{"compound": "2H-tungsten telluride", "space_group": "P63/mmc", "method": "r2SCAN+rVV10", "average volume per atom [Å3/atom]": 25.7}
{"compound": "orthorhombic Ni2PdSn", "space_group": "Cmcm", "method": "PBEsol", "average volume per atom [Å3/atom]": 13.6}